Simulation summary

[AM05] BeCa2N2 (I4/mmm, no. 139), carbon incorporated on the nitrogen sublattice, 1 of 10 replaced (remark: doubtful: it includes the strain energy of another functional's geometry): substitutional energy = 3.87 eV
[r²SCAN-L] B2 AlPd (Pm-3m, no. 221), manganese incorporated on the palladium sublattice, 1 of 16 replaced (remark: doubtful: it includes the strain energy of another functional's geometry): substitutional energy = 1.27 eV
[r²SCAN+SOC] InMgScZn (F-43m, no. 216), silver incorporated on the magnesium sublattice, 1 of 8 replaced: substitutional energy = 0.18 eV
[DFT (LDA)] AlB2-type B2Y, bismuth incorporated on the yttrium sublattice, 1 of 8 replaced (remark: doubtful: it includes the strain energy of another functional's geometry): substitutional energy = 4.00 eV
[vdW-DF-cx] Al4As4CdSe (R3m, no. 160), sulfur incorporated on the arsenic sublattice (site 1 of 4), 1 of 16 replaced (remark: doubtful: it includes the strain energy of another functional's geometry): substitutional energy = -0.01 eV
[DFT (LDA)] BaBi2O6 (P-31m), Se substituting for O, 1 in 18 (remark: doubtful: it includes the strain energy of another functional's geometry): substitutional energy = 2.09 eV
[PET-OMAD-S (machine-learned potential)] AlIrSc2 (Fm-3m, no. 225), hafnium incorporated on the scandium sublattice, 1 of 16 replaced: substitutional energy = 0.32 eV
[DFT-PBEsol] orthorhombic InS (Pnnm), Mg substituting for In, 1 in 16: substitutional energy = -0.31 eV
[mBEEF] MnSe (I-4m2, no. 119), copper incorporated on the manganese sublattice, 1 of 16 replaced (remark: doubtful: it includes the strain energy of another functional's geometry): substitutional energy = 1.94 eV
[DFT (LDA)] CGe3Te4Y8 (R-3m, no. 166), arsenic incorporated on the germanium sublattice, 1 of 6 replaced (remark: doubtful: it includes the strain energy of another functional's geometry): substitutional energy = -1.74 eV
[DFT-HSE06] AgVZr (P4/nmm, no. 129), molybdenum incorporated on the vanadium sublattice, 1 of 8 replaced: substitutional energy = -0.26 eV
[DFT-r2SCAN] Cd2Se3Zn (P3m1, no. 156), indium incorporated on the cadmium sublattice (site 2 of 2), 1 of 8 replaced: substitutional energy = 1.00 eV
[DFT-r2SCAN] Y5Ir2Ga (Fmmm), Zn substituting for Ga, 1 in 4: substitutional energy = 0.65 eV
[r²SCAN+rVV10] scrutinyite (O2Pb), chromium incorporated on the lead sublattice, 1 of 8 replaced: substitutional energy = -2.26 eV
[rSCAN] Ga3Al2BAs6 (P3m1), Hg substituting for Al (site 1 of 2), 1 in 6 (remark: doubtful: it includes the strain energy of another functional's geometry): substitutional energy = 2.29 eV
[DFT-HSE06] Ag5Cu4 (C2/m), Pt substituting for Ag (site 2 of 3), 1 in 20 (remark: doubtful: it includes the strain energy of another functional's geometry): substitutional energy = -0.46 eV